DFT results

With GGA-PBEsol, we obtain for Sn4HgSe5 [C2/m] a ΔE_f of -0.4 eV per atom.

With GGA-PBEsol, we obtain for tetragonal Hf3Sc3Ru4Ni2 [I4/mmm, no. 139] a calculated VBM–CBM gap of 0.0 eV.

Calculations on the (110) surface of tetragonal Hf4ZrC2N3 [I4mm, no. 107] (6.8 Å thick) with HISS yield a mean density of states in a window of roughly ±0.2 eV centred on E_F of 0.175 states/eV per atom.

Calculations on an Au substitutional on Pt (4-fold site) in orthorhombic Y2Pt3ZnGa4 [C222, no. 21] (sublattice concentration 1/9) with HISS yield a mean density of states in a window of roughly ±0.4 eV centred on E_F of 0.387 states/eV per atom.

Calculations on Au substituting for Mg in NaMgIrH6 [F-43m] (1 in 4) with r2SCAN+rVV10 yield a total magnetic moment per cell of 1 Bohr magnetons and a largest local spin magnetic moment μ_spin of 0.293 Bohr magnetons.

Calculations on a neutral Cu interstitial in In6GaP7 [Imm2] (28-atom cell) with DFT-LDA yield a calculated widest gap in the density of states around E_F of 0.408 eV and a calculated ε(lowest unoccupied) − ε(highest occupied) of 0.000 eV.

With PET-MAD-S 1.6 (machine-learned potential), we obtain for Ir4BiSb3Se4 [R3] a polycrystalline transverse sound velocity of 2.574 km/s and a Debye characteristic temperature from elastic data of 310.1 K.

With r2SCAN meta-GGA, we obtain for monoclinic Pt2Cu3Al4 [P2/m, no. 10] a unit-cell edge length a of 5.082 Å, a lattice parameter b of 4.054 Å and a cell parameter along the c axis of 6.813 Å.

Calculations on trigonal Hf4Bi2SbAs [P-3m1, no. 164] with r2SCAN meta-GGA yield a unit-cell edge length a of 4.027 Å and a cell parameter along the c axis of 13.46 Å.

With HSE06 hybrid DFT, we obtain for the (100) surface of orthorhombic Ba3Ge4 [Immm, no. 71] (10.6 Å thick) a calculated VBM–CBM gap of 0.0 eV.

With AM05, we obtain for a S substitutional on O (next to 4 Ca) in tetragonal Ca2Ru2O7 [I4_1/amd, no. 141] (sublattice concentration 1/28) a mean density of states in a window of roughly ±0.4 eV centred on E_F of 0.575 states/eV per atom.

Calculations on orthorhombic Ru4IrPtNi2Al8 [Fmm2, no. 42] with HSE06 hybrid DFT (remark: doubtful: it includes the strain energy of another functional's geometry) yield a mixing energy relative to Ru2PtNiAl4 and Ru2IrNiAl4 in the Pmm2 structure of 2.837 meV/atom.

Calculations on tetragonal Co2Ni [I4_1/amd, no. 141] with PET-OMat-S (machine-learned potential) (remark: without LO-TO splitting) yield a maximum zone-center phonon frequency (no LO-TO splitting) of 260 cm^-1.

With HSE06+D3, we obtain for a two-dimensional crystal of rhombohedral CdAt2 [R-3m, no. 166] (number of layers: 4) a calculated VBM–CBM gap of 2.4 eV.

Calculations on hexagonal Hf2CSb [P6_3/mmc, no. 194] with HSE06 hybrid DFT (remark: doubtful: it includes the strain energy of another functional's geometry) yield a ΔE_f of -0.8 eV per atom.

Calculations on triclinic Al2Ga4AsP5 [P1, no. 1] with r2SCAN meta-GGA yield a ΔE_f of -0.6 eV per atom.

Calculations on a neutral vacant Te site (next to 1 Hg and 3 Zn) in orthorhombic HgZn3SeTe3 [Amm2, no. 38] (32 atoms per supercell) with WC yield a calculated widest gap in the density of states around E_F of 0.342 eV and a calculated ε(lowest unoccupied) − ε(highest occupied) of 0.342 eV.

With GGA-PBEsol, we obtain for an Au substitutional on Ir in cubic HfIrCu4 [F-43m, no. 216] (sublattice concentration 1/4) a substitutional energy of -0.4 eV.

Calculations on neutral As on the Cu site (site 1 of 3) in tetragonal Ca2Cu4GeAs3 [P-4m2, no. 115] (30 atoms per supercell) with r2SCAN meta-GGA yield a mean density of states in a window of roughly ±0.4 eV centred on E_F of 0.218 states/eV per atom.

With r2SCAN meta-GGA, we obtain for Co substituting for Fe in NaFeS2O8 [C2/m] (1 in 4) (remark: not the ground state) a substitutional energy of 1.5 eV.

Calculations on a vanadium substitutional on Nb in rhombohedral TaNb2C2 [R-3m, no. 166] (sublattice concentration 1/14) with r2SCAN meta-GGA yield a substitutional energy of 0.3 eV.

Calculations on trigonal Ga6P5As [P31m, no. 157] with GLLB-SC yield a harmonic mean of the directional hole effective masses of 0.272 m0.

Calculations on a neutral interstitial B atom in tetragonal Sr2Mg3GaSn4 [P-4m2, no. 115] (30-atom supercell, elemental reference states) with HSE06 hybrid DFT (remark: doubtful: it includes the strain energy of another functional's geometry) yield an E_form of 2.3 eV.

Calculations on neutral Sn on the S site (next to 1 Cd and 5 Pb) in monoclinic Pb6CdSnS8 [P2/m, no. 10] (32-atom supercell, elemental reference states) with SCAN+rVV10 (remark: doubtful: it includes the strain energy of another functional's geometry) yield an E_form of 2.8 eV.